When Mg4WTe3O16 in C2, monoclinic is calculated with r²SCAN, the mean electron effective mass is 0.57 m_e.
We ran WC on ZnGePAs in Cc, monoclinic and found that its mean electron effective mass is 0.05 m_e.